Computed values

Nb4W5Sn in P4/mmm, no spin by r²SCAN → mean atomic volume 17.1 Å3/atom
Pd₂BrCl₃ in P1 by r2SCAN+rVV10 → crystal density 4.88 g/cm³, energy above the convex hull of competing phases 5 meV atom⁻¹, E_coh 3.01 eV/atom
ScZrAl in P63/mmc by r²SCAN → mean atomic volume 21.0 Å3/atom
Ru2Ge3 in Pbcn by r2SCAN+rVV10 → magnetization M 0.00 μ_B/atom